Q: What does DFT-LDA give for a (110)-oriented Ge$_2$Se$_2$SnTe surface in No. 36 (d$_{slab}$ = 11.4 Å)?
A: The electron affinity (EA) is 3.94 eV.

Q: What does HSE06 hybrid DFT give for a (001)-oriented BaO$_4$Te surface in No. 14 (d$_{slab}$ = 6.8 Å)?
A: The surface energy is 0.47 J m⁻².

Q: What does HSE06 hybrid DFT give for Zn$_{\mathrm{Rh}}$ in CoRhRu in No. 156 (1 out of 9) (remark: doubtful: it includes the strain energy of another functional's geometry)?
A: The substitution energy is -0.49 eV.

Q: What does MACE-MPA-0+D3(BJ) (machine-learned potential) give for P$_{\mathrm{S}}$ (site 1 of 2) in ordered Hf$_{0.75}$Zr$_{0.25}$S$_{0.5}$Se$_{1.5}$ in No. 156 (1 out of 8)?
A: The substitution energy is 2.20 eV.

Task: estimate the v2-sregTM result for a 2D form of Mn$_2$S$_6$Sn in No. 12 (2 monolayers).
Answer: magnetization M 0.67 μ_B/atom

Task: estimate the optB88-vdW result for Fe substituting for Ru in Mo2RuAl5 in P4/mmm (1 in 4) (remark: doubtful).
Answer: total spin moment m$_s$ of the cell 1.315 Bohr magnetons

Q: What does r2SCAN meta-GGA give for a (110)-oriented CaInLaZn surface in No. 216 (d$_{slab}$ = 8.0 Å)?
A: The work function is 3.42 eV.

Task: estimate the HSE06 hybrid DFT result for a (101)-oriented Mg$_4$SbSn surface in No. 123 (d$_{slab}$ = 11.8 Å) (remark: doubtful).
Answer: density of states within about 0.2 eV of the Fermi energy 0.444 states/eV per atom

Q: What does BEEF-vdW give for a (100)-oriented ordered Cd$_{0.4}$Hg$_{0.4}$Zn$_{0.2}$Te surface in No. 119 (d$_{slab}$ = 9.1 Å) (remark: doubtful: it includes the strain energy of another functional's geometry)?
A: The surface energy is 0.20 J m⁻².

Q: What does PBEsol+DMFT give for BaCuSO in Pmmm?
A: The largest long-lived d-shell local moment in the paramagnetic state is 0.007 Bohr magnetons, the max. d-shell μ$_{inst}$ is 0.367 Bohr magnetons and the QP mass enhancement is 1.001.

Q: What does r2SCAN meta-GGA give for ordered Ga$_{0.625}$Al$_{0.375}$As$_{0.125}$Sb$_{0.875}$ in No. 25?
A: The calculated max. energy gap near E$_F$ is 0.586 eV and the calculated energy of the lowest unoccupied state relative to the highest occupied state is 0.586 eV.

Q: What does DFT-LDA give for a sheet of BiSb3Se4Te2 in Cm (2 layers) (remark: doubtful)?
A: The electron affinity (EA) is 4.96 eV.

Task: estimate the DFT (PBEsol) result for a (001)-oriented Al$_3$GaGe$_2$W$_3$ surface in No. 5 (d$_{slab}$ = 6.7 Å).
Answer: density of states within about 0.2 eV of the Fermi energy 0.640 states/eV per atom

Task: estimate the HSE06 hybrid DFT result for MgCdTe2 in Pmc21.
Answer: cell volume per atom 34.6 Å³/atom

Q: What does SOGGA give for Pt$_{\mathrm{Au}}$ (site 1 of 2) in Au$_4$Ba$_8$Rh in No. 166 (1 out of 8) (remark: doubtful: it includes the strain energy of another functional's geometry)?
A: The substitution energy is 0.20 eV.

Task: estimate the vdW-DF3-opt1 result for HfNZr$_3$ in No. 221.
Answer: calculated VBM–CBM gap 0.00 eV

Q: What does HSE06 hybrid DFT give for V$_{\mathrm{In}}^{0}$ (site 1 of 2) in Br$_6$CaIn$_2$Pb in No. 146 (cell size N$_{atoms}$ = 30)?
A: The calculated max. energy gap near E$_F$ is 1.913 eV, the calculated energy of the lowest unoccupied state relative to the highest occupied state is 0.982 eV, the total spin moment m$_s$ of the cell is 1 Bohr magnetons and the largest local magnetic moment (spin contribution) is 0.396 Bohr magnetons.

Task: estimate the r2SCAN+D3(BJ) result for Au$_4$Mg$_3$Y$_2$ in No. 164.
Answer: cell volume per atom 20.6 Å³/atom

Task: estimate the PET-OMAD-S+D3(BJ) (machine-learned potential) result for Ca$_2$MnO$_{16}$Re$_3$ in No. 8.
Answer: B$_0$ 23 GPa

Q: What does MACE-MPA-0 (machine-learned potential) give for WC-type HfS?
A: The formation energy per atom is -1.44 eV/atom.

Q: What does EAM (force field) give for the (110) surface of NiAu2 in I4/mmm (10.0 Å film)?
A: The surface energy is 1.21 J m⁻².

Task: estimate the optB88-vdW result for a (010)-oriented Ba$_3$Ge$_4$ surface in No. 71 (d$_{slab}$ = 5.0 Å).
Answer: calculated VBM–CBM gap 0.00 eV

Q: What does HSE06 hybrid DFT give for Ga$_{\mathrm{Sn}}$ (next to 2 Ag and 5 Au) in AgAu$_7$In$_6$Sn$_2$ in No. 25 (1 out of 4)?
A: The substitution energy is -0.07 eV.

Q: What does mBEEF give for a neutral La vacancy (8-fold site) in La3In3Ga in P-1 (28-atom cell)?
A: The density of states within about 0.4 eV of the Fermi energy is 0.794 states/eV per atom.